Task: estimate the r2SCAN result for an O atom (bonded to 1 In and 2 Ga; 3.22 Å from the defect) (the lower in coupling of 2 such) at interstitial H (charge -1; as H on metal; nearest metals Zn at 1.7 Å, In at 1.9 Å, Ga at 2.9 Å, In at 3.1 Å and Ga at 3.5 Å) in amorphous InGaZnO4 (cooled at 270 K/ps) (remark: such values missed their lab check; a learned potential made the glass; usually not the lowest form at this charge; includes a lasting rearrangement of the glass).
Answer: oxygen-17 quadrupolar coupling C_Q 4.66 MHz and electric field gradient asymmetry parameter 0.53

Task: estimate the RPBE//rev-vdW-DF2 result for Ta(CH3O)(NH3)(ads) → Ta(NH3)(ads) + CH3O(ads) on ε-TaN(10-11) (N termination).
Answer: transition-state energy relative to the adsorbed reactant 1.44 eV

Task: estimate the r2SCAN with semicore states result for an In atom (bonded to 6 O at 2.10 to 2.34 Å) in non-crystalline In–Ga–Zn oxide with [In]:[Ga]:[Zn] = 3:1:1 (quenched, defect-free, sample ID 4) (remark: such values missed their lab check, which had only other elements; a learned potential made the glass).
Answer: C_Q(¹¹⁵In) -209 MHz

Task: estimate the harmonic transition-state theory on rev-vdW-DF2 result for the dissociation of adsorbed SiH3SiH2 into adsorbed SiH3 and SiH2 on the Si-terminated Mo3Si(110) surface (remark: this method missed its lab check on barriers; an adsorbate has partly split).
Answer: log10(k_f/s⁻¹) at 200 °C 8.7, log10(k_f/s⁻¹) at 300 °C 9.5 and log10(k_f/s⁻¹) at 400 °C 10.0

Q: What does HSE06 on r2SCAN+rVV10 geometries give for polar orthorhombic (Pca21) ZrO2 with La on 6.25% of the cation sites and compensating vacancies on 1.56% of the O sites, with the dopants filling adjacent cation planes in turn, normal to the polar phase's b axis (stress-free, Zr30La2O63 cell, lowest unconstrained path found for polarization reversal in 32 formula units) (remark: not checked against measurements)?
A: The ΔE_sw (switching barrier) is 28.3 meV per formula unit.

Task: estimate the LAK on r2SCAN geometries result for an In atom (bonded to 6 O; 3.08 Å from the defect) at interstitial H (charge +1; as a hydroxyl; nearest metals Zn at 2.4 Å, In at 2.5 Å, Zn at 2.6 Å, In at 2.7 Å and Ga at 3.0 Å) in non-crystalline In–Ga–Zn oxide with [In]:[Ga]:[Zn] = 4:2:3 (remark: such values missed their lab check, which had only other elements; a learned potential made the glass).
Answer: C_Q(¹¹⁵In) -222 MHz

Task: estimate the transition-state theory on optB88-vdW//r2SCAN+rVV10 result for the reaction MoO2Cl2 → MoO2Cl* + Cl* at a full inhibitor layer of trimethoxy(propyl)silane (bound by Si(nPr)(OMe)3 → SiC6H15O3* + ½ H2; 1.9 per nm²) on clean Ru(0001) (1.57 nm² surface unit cell, gas-phase pressure of 10 Pa) (remark: not checked against measurements; from a constrained structure, not a true saddle; the adsorbed precursor is ionized, so this holds only at about one per cell; the inhibitors move aside, over an unknown barrier; the rate leaves out the wait in a deeper state, so may be far too fast; the top may be a constrained point on the way into the layer; with estimated vibrations).
Answer: lg(r_net / s⁻¹) per site, competing pathways excluded, T = 250 °C 2.0, lg(r_net / s⁻¹) per site, competing pathways excluded, T = 400 °C 1.4 and lg(r_net / s⁻¹) per site, competing pathways excluded, T = 550 °C 0.5

Q: What does HSE06 on r2SCAN+rVV10 geometries give for the noncentrosymmetric orthorhombic Pca2₁ polymorph of HfO2 ((011) film, equibiaxial strain +2% (tensile positive)) (remark: not checked against measurements)?
A: The computed VBM–CBM gap is 6.11 eV.